DFT (PBEsol) gives the band of the Si-O stretch of OH bonded to Hf and Si (mixed with the torsion of OH bonded to Si; 2 modes per cell) at the reacting site before the step Hf-O-H* + ZrCl4 → Hf-O-ZrCl3* + HCl (earlier: HfCl4 binds at O-H and loses Cl as HCl, then H2O replaces the grafted group's Cl with OH, releasing HCl (three times)) on (101) surface of α-cristobalite SiO2 with 4.9 Q³ silanols/nm² (1.6 nm² cell) a d_avg of the bonds involved in the stretching mode of 1.679 Å.